First-principles data

[r2SCAN] Ni interstitial in a-Al3O3N, q = +1, cell-to-cell mean (remark: a learned potential made the glass): atoms-in-molecules charge of Ni in the pre-migration state = 0.53 e, total magnetic moment in the initial state of migration = 1 μ_B, first-neighbor distance of Ni at the starting point of the migration path = 1.94 angstrom, E_strain of the glass (initial state of migration) = 0.79 eV
[r2SCAN] RhSi (Pnma), Ni migration by the vacancy mechanism, on Rh's site, paired with a vacancy of Rh, axes b < a < c: Bader charge of Ni in the lowest-energy configuration = -0.19 e, local magnetic moment on Ni in the most stable configuration = 0 μ_B, defect-induced volume change upon relaxation, lowest-energy state = -8.4 Å³, minimum Ni-Si distance in the ground state = 2.36 angstrom, minimum Ni-Rh distance in the ground state = 2.78 angstrom
[r2SCAN] an extra Ni atom in amorphous LaAlO3, charge +3, mean over cells' lowest sites (remark: a learned potential made the glass): net Bader charge of Ni = 1.28 e, spin moment of the whole cell (N↑ − N↓) = 1 μ_B
[r2SCAN] cubic TiRu (Pm-3m), Ni_Ru defect: Ni Bader charge = -0.91 e, magnetic moment on the Ni atom = 0.85 μ_B, trace of the relaxation volume tensor = -1.4 Å³, minimum Ni-Ti distance = 2.65 angstrom, minimum Ni-Ru distance = 3.05 angstrom